Within r²SCAN, a (100) slab of B6Ba4N12Sr5 (P-43m) (remark: perhaps lowered by a distortion) is found to have a surface energy σ of 0.93 J m⁻².
A (11-20) slab of rhenium manganese boride (Re7MnB16) (P-6m2) was studied in r²SCAN, where its surface energy σ equals 3.75 J m⁻².